Computed values

When O4SnTi (Pnc2) (uniaxially strained by -1.6% along [010]) is calculated with GGA-PBE, the strain-induced change in total energy is 1.585 meV per atom and the uniaxial normal stress (compression negative) is -2.533 GPa.